r2SCAN+U shifted to the HSE06 gap predicts that MnCrF₅ (space group C2/c) has an onset of direct absorption at 1 per μm of 4.00 eV, a calculated onset above band gap of 0.26 eV, an onset of direct absorption at 10 per μm of 4.86 eV, a direct absorption at 589 nm of 0.00 per μm and an efficiency of an ideal solar cell 0.5 μm thick by direct absorption of 0.1 %. r2SCAN+rVV10 shifted to the HSE06 gap gives DyCo(CN)₆·4H₂O (space group Cmcm) (remark: 4f levels left out) an onset of direct absorption at 1 per μm of 6.96 eV, a calculated onset above band gap of 0.20 eV, an onset of direct absorption at 10 per μm of 7.65 eV, a direct absorption at 589 nm of 0.00 per μm and an efficiency of an ideal solar cell 0.5 μm thick by direct absorption of 0.0 %. r2SCAN shifted to the HSE06 gap predicts that RbCoZnH₆ (space group P312) has an onset of direct absorption at 1 per μm of 4.10 eV, a calculated onset above band gap of 0.77 eV, an onset of direct absorption at 10 per μm of 5.49 eV, a direct absorption at 589 nm of 0.00 per μm and an efficiency of an ideal solar cell 0.5 μm thick by direct absorption of 0.0 %. r2SCAN shifted to the HSE06 gap predicts that CuSc₂(P₂O₇)₂ (space group P2₁/c) has an onset of direct absorption at 1 per μm of 4.54 eV, a calculated onset above band gap of 0.40 eV, an onset of direct absorption at 10 per μm of 7.65 eV, a direct absorption at 589 nm of 0.00 per μm and an efficiency of an ideal solar cell 0.5 μm thick by direct absorption of 0.0 %. r2SCAN shifted to the HSE06 gap predicts that SrSnF₆ (space group R3̄m) has an onset of direct absorption at 1 per μm of 7.88 eV, a calculated onset above band gap of 0.61 eV, an onset of direct absorption at 10 per μm of 8.41 eV, a direct absorption at 589 nm of 0.00 per μm and an efficiency of an ideal solar cell 0.5 μm thick by direct absorption of 0.0 %. r2SCAN+rVV10 shifted to the HSE06 gap predicts that SrAtF (space group P4/nmm) has an onset of direct absorption at 1 per μm of 4.24 eV, a calculated onset above band gap of 0.03 eV, an onset of direct absorption at 10 per μm of 5.01 eV, a direct absorption at 589 nm of 0.00 per μm and an efficiency of an ideal solar cell 0.5 μm thick by direct absorption of 0.0 %. r2SCAN shifted to the HSE06 gap gives BaSnO₃ (barium stannate) (space group R3̄) an onset of direct absorption at 1 per μm of 4.91 eV, a calculated onset above band gap of 0.49 eV, an onset of direct absorption at 10 per μm of 5.43 eV, a direct absorption at 589 nm of 0.00 per μm and an efficiency of an ideal solar cell 0.5 μm thick by direct absorption of 0.0 %. r2SCAN shifted to the HSE06 gap gives Ba2MgB6O12 (space group R-3) an onset of direct absorption at 1 per μm of 7.66 eV, a calculated onset above band gap of 0.47 eV, an onset of direct absorption at 10 per μm of 8.23 eV, a direct absorption at 589 nm of 0.00 per μm and an efficiency of an ideal solar cell 0.5 μm thick by direct absorption of 0.0 %. r2SCAN shifted to the HSE06 gap gives Li2Cd2TeO6 (space group C2/m) an onset of direct absorption at 1 per μm of 4.23 eV, a calculated onset above band gap of 0.83 eV, an onset of direct absorption at 10 per μm of 5.06 eV, a direct absorption at 589 nm of 0.00 per μm and an efficiency of an ideal solar cell 0.5 μm thick by direct absorption of 0.0 %. r2SCAN+rVV10 shifted to the HSE06 gap gives NaTl5Br6 (space group C2/m) an onset of direct absorption at 1 per μm of 3.16 eV, a calculated onset above band gap of 0.10 eV, an onset of direct absorption at 10 per μm of 3.82 eV, a direct absorption at 589 nm of 0.00 per μm and an efficiency of an ideal solar cell 0.5 μm thick by direct absorption of 3.0 %. r2SCAN+rVV10 shifted to the HSE06 gap gives C26H36N2O10Zn (space group C2) an onset of direct absorption at 1 per μm of 5.04 eV, a calculated onset above band gap of 0.03 eV, an onset of direct absorption at 10 per μm of 5.07 eV, a direct absorption at 589 nm of 0.00 per μm and an efficiency of an ideal solar cell 0.5 μm thick by direct absorption of 0.0 %. r2SCAN+rVV10 shifted to the HSE06 gap gives C₂₀H₂₂AuF₆N₂O₆Sb (space group P1̄) an onset of direct absorption at 1 per μm of 3.87 eV, a calculated onset above band gap of 0.00 eV, an onset of direct absorption at 10 per μm of 3.89 eV, a direct absorption at 589 nm of 0.00 per μm and an efficiency of an ideal solar cell 0.5 μm thick by direct absorption of 0.1 %. r2SCAN+rVV10 shifted to the HSE06 gap gives CsLiTiCl₆ (space group P312) an onset of direct absorption at 1 per μm of 3.69 eV, a calculated onset above band gap of 0.02 eV, an onset of direct absorption at 10 per μm of 3.77 eV, a direct absorption at 589 nm of 0.00 per μm and an efficiency of an ideal solar cell 0.5 μm thick by direct absorption of 0.6 %. r2SCAN+U+rVV10 shifted to the HSE06 gap gives Fe(BF4)2 (space group C2/m) an onset of direct absorption at 1 per μm of 7.36 eV, a calculated onset above band gap of 2.97 eV, an onset of direct absorption at 10 per μm of 9.47 eV, a direct absorption at 589 nm of 0.00 per μm and an efficiency of an ideal solar cell 0.5 μm thick by direct absorption of 0.0 %. r2SCAN shifted to the HSE06 gap predicts that YAcNpO₆ (space group P3̄1c) has an onset of direct absorption at 1 per μm of 4.01 eV, a calculated onset above band gap of 0.06 eV, an onset of direct absorption at 10 per μm of 4.97 eV, a direct absorption at 589 nm of 0.00 per μm and an efficiency of an ideal solar cell 0.5 μm thick by direct absorption of 0.0 %.